PBEsol run on Sc3AlIn2N6 [C2/m] finished: mixing enthalpy with respect to C2/m ScInN2 and C2/m ScAlN2 = 11.28 meV per atom, orientationally averaged effective hole mass (harmonic average) = 0.682 mₑ